First-principles data

NbNi [P4/mmm] by r²SCAN => density of states N(E) averaged over approximately EF ± 0.2 eV 0.906 states/eV per atom, average Fermi velocity 4.561 10⁵ m/s
MnFeB2 [Amm2] by optB88-vdW => density of states N(E) averaged over approximately EF ± 0.2 eV 0.568 states/eV per atom, average Fermi velocity 3.139 10⁵ m/s, spin polarisation near the Fermi level -21.27 %, largest atomic spin magnetic moment 1.875 μB
Li2AuCu3 [P4/mmm] by PBEsol => density of states N(E) averaged over approximately EF ± 0.2 eV 0.305 states/eV per atom
IrCu4Al3 [P3m1] by HSE06 => density of states N(E) averaged over approximately EF ± 0.2 eV 0.245 states/eV per atom
TaMoVCrC2 [P4mm], uniaxial [110] strain of +2% by LDA+SOC => density of states N(E) averaged over approximately EF ± 0.2 eV 0.545 states/eV per atom
Co2MnSn [Fm-3m] by HSE06 => density of states N(E) averaged over approximately EF ± 0.2 eV 0.579 states/eV per atom, spin polarisation near the Fermi level -62.89 %, largest atomic spin magnetic moment 4.089 μB [experiment: ordered moment 3.6 μB (L2_1, for Mn)]
In2B3P5 [Imm2], at the lattice parameters of Ga2B3P5 by TASK => density of states N(E) averaged over approximately EF ± 0.2 eV 0.041 states/eV per atom
RhPtZnCd [Pmmm], on the lattice of RhPtZnIn by MS0 => density of states N(E) averaged over approximately EF ± 0.2 eV 0.412 states/eV per atom
ordered CaHf0.5Zr0.5Sb0.5P1.5 [Pm], at 1 GPa by LDA => density of states N(E) averaged over approximately EF ± 0.2 eV 0.192 states/eV per atom
Ag7Cu [Fm-3m] by LDA (VWN) => density of states N(E) averaged over approximately EF ± 0.2 eV 0.292 states/eV per atom
Ta2Co [I4/mcm], (110) biaxial strain, ε = +2% by vdW-DF-cx (remark: doubtful: the average over energy may be far from the value at the Fermi level itself, and can even change the other way) => density of states N(E) averaged over approximately EF ± 0.2 eV 0.884 states/eV per atom
ZnInSn [P4/nmm] by r2SCAN-L => density of states N(E) averaged over approximately EF ± 0.2 eV 0.408 states/eV per atom
Mg2PtAg [P4/mmm] by r2SCAN-L => density of states N(E) averaged over approximately EF ± 0.2 eV 0.362 states/eV per atom, average Fermi velocity 7.714 10⁵ m/s
L12 VPt3, uniaxial [001] strain of +1.5% by r²SCAN => density of states N(E) averaged over approximately EF ± 0.2 eV 0.937 states/eV per atom, spin polarisation near the Fermi level 60.78 %, largest atomic spin magnetic moment 1.739 μB, strain energy Es 2.433 meV/atom, tension-positive uniaxial stress 3.532 GPa [experiment: unstrained VPt3 (phase not stated): ordered moment 1 μB (for V, 1.7 K, atomically ordered)]
Ba2CuZnGe2 [P-6m2], on the lattice of Ba2CuZnSn2 by HSE06 => density of states N(E) averaged over approximately EF ± 0.2 eV 0.385 states/eV per atom
Pd2Si3 [P63/mmc] by r²SCAN => density of states N(E) averaged over approximately EF ± 0.2 eV 0.257 states/eV per atom
InB2NSb2 [Cm] by revTPSS (remark: doubtful) => density of states N(E) averaged over approximately EF ± 0.2 eV 0.166 states/eV per atom
TaPd2 [Immm], -2.25% (100) biaxial strain, out-of-plane dimension fixed by SCAN+rVV10 => density of states N(E) averaged over approximately EF ± 0.2 eV 0.516 states/eV per atom, average Fermi velocity 5.634 10⁵ m/s, strain energy Es 28.66 meV/atom, average in-plane stress (tensile positive) -14.12 GPa
AgCu2Sn [P4mm] by SCAN => density of states N(E) averaged over approximately EF ± 0.2 eV 0.260 states/eV per atom, average Fermi velocity 9.555 10⁵ m/s
HfPbSe3Te [P3m1] by LDA => density of states N(E) averaged over approximately EF ± 0.2 eV 0.277 states/eV per atom
Cu3Sn [P63/mmc], +3% (11-20) biaxial strain, out-of-plane dimension fixed by PBEsol => density of states N(E) averaged over approximately EF ± 0.2 eV 0.295 states/eV per atom, strain energy Es 20.13 meV/atom, average in-plane stress (tensile positive) 7.113 GPa
Mg2La2Pd [I4/mmm] by HSE06 => density of states N(E) averaged over approximately EF ± 0.2 eV 0.646 states/eV per atom
AlPd2Cu [Fm-3m] by HSE06 => density of states N(E) averaged over approximately EF ± 0.2 eV 0.338 states/eV per atom, average Fermi velocity 8.889 10⁵ m/s
YPt2Li [I4/mmm] by PBEsol => density of states N(E) averaged over approximately EF ± 0.2 eV 0.408 states/eV per atom, average Fermi velocity 6.248 10⁵ m/s, Voigt–Reuss–Hill shear modulus 31.98 GPa, VRH-averaged elastic modulus E 87.72 GPa, second-order elastic constant C11 141.4 GPa, second-order elastic constant C12 80.83 GPa